Simulation summary

Formula & System & Theory & Remark & 298 K enthalpy referenced to the isolated reactants [kJ mol⁻¹] \\
\hline
the product complex of the gas-phase ligand exchange NbF5 + AlCl3 → NbClF4 + AlCl2F & singlet & PBE0-D3(BJ)//ωB97X-D3(BJ) & not checked against measurements & -127.3 \\
the product complex of the gas-phase ligand exchange InCl3 + AlH3 → InHCl2 + AlH2Cl & singlet & PW6B95-D3(BJ)//ωB97X-D3(BJ) & not checked against measurements & -205.3 \\
product complex of the gas-phase reaction WF6 + Si(OOH)(OSiH3)3 → W(OOSi(OSiH3)3)F5 + HF & singlet; second reactant: a molecular model of a hydroperoxide; surface modeled: silica & r2SCAN-D4//ωB97X-D3(BJ) & not checked against measurements & -10.6 \\
product complex of the gas-phase reaction Si(CH3)2(N(CH3)2)2 + Si(OCH3)(OSiH3)3 → Si(CH3)2(OCH3)(N(CH3)2) + Si(OSiH3)3(N(CH3)2) & singlet; second reactant: a molecular model of a methoxy group; surface modeled: silica & ωB97M-V//ωB97X-D3(BJ) & not checked against measurements & -36.8 \\
intermediate of the gas-phase ligand exchange Ni(acac)2 + BH3 → NiH(acac) + BH2OC(CH3)(CHC(CH3)(O)) & triplet, with both the old and the new bonds; acac: acetylacetonate & PW6B95-D3(BJ)//ωB97X-D3(BJ) & not checked against measurements; a ground state's spin is unsure & -103.2 \\
the reactant complex of the gas-phase ligand exchange Cu(Me-amd) + SiH3N(CH3)2 → Cu(N(CH3)2) + SiH3N(C(CH3)(NCH3))(CH3) & singlet; Me-amd: N,N'-dimethylacetamidinate & r2SCAN-D4//ωB97X-D3(BJ) & not checked against measurements & -139.5 \\
post-reaction complex of the gas-phase protolysis Co(CH$_2$CHCH$_2$)(CO)$_3$ + HCOOH → Co(HCOO)(CO)$_3$ + CH$_3$CHCH$_2$ & total electron spin 0 & r2SCAN-D4//ωB97X-D3(BJ) & not checked against measurements & -25.7 \\
the reactant complex of the gas-phase reaction Mo(MeCp)(CO)2(NO) + Si(NH2)4 → Mo(NH2)(CO)2(NO) + Si(NH2)3(cyclo[C(CH3)CHCHCHCH]) & singlet; second reactant: a molecular model of an amino group; surface modeled: silicon nitride & ωB97M-V//ωB97X-D3(BJ) & not checked against measurements & -23.6 \\
reactant complex of the gas-phase oxidative addition Ir(MeCp) + HCl → IrH(MeCp)Cl & in the S = 1 spin state & PBE0-D3(BJ)//ωB97X-D3(BJ) & not checked against measurements; strong spin-orbit coupling is left out & -87.5 \\
the reactant complex of the gas-phase abstraction Cu(iPr-amd) + CH3 → Cu(CH3CH(CH3)NC(CH3)NC(CH3)CH3) + CH4 & doublet; iPr-amd: N,N'-diisopropylacetamidinate & ωB97M-V//ωB97X-D3(BJ) & not checked against measurements & -98.1 \\
pre-reaction complex of the gas-phase reaction SiCl$_3$(CH$_2$CH$_2$CH$_3$) + Si(OCH$_3$)(OSiH$_3$)$_3$ → Si(OSiH$_3$)$_3$(OSiCl$_2$(CH$_2$CH$_2$CH$_3$)) + CH$_3$Cl & singlet; second reactant: a molecular model of a methoxy group; surface modeled: silica & ωB97M-V//ωB97X-D3(BJ) & not checked against measurements & -27.1 \\
prereaction complex for the addition MoO$_2$Cl$_2$(g) + HCHO(g) → Mo(HCOO)(OH)Cl$_2$(g) & total electron spin 0 & PW6B95-D3(BJ)//ωB97X-D3(BJ) & not checked against measurements & -30.0 \\